H-decorated O vacancy near the interface of amorphous Al2O3 on amorphous InGa3Zn2O8 (distance from interface 1 into the amorphous InGa3Zn2O8: 1.1 Å) was studied in hybrid DFT (HSE06) (remark: one site in one model; shallow levels aren't counted; the passivant doesn't stay bonded at the defect; includes a wider rearrangement of the stack), where its stable charge state across the a-InGa3Zn2O8 band gap equals 3 e.

Within HISS, near-interface oxygen vacancy in a-HfO2/a-InGa3Zn2O8 (at a depth of 3.0 Å in amorphous HfO2 from interface 2, 3-fold coordinated by Hf) (remark: one site in one model; shallow levels aren't counted; a lower structure may be missing) is found to have a stable charge state across the a-InGa3Zn2O8 band gap of 2 e.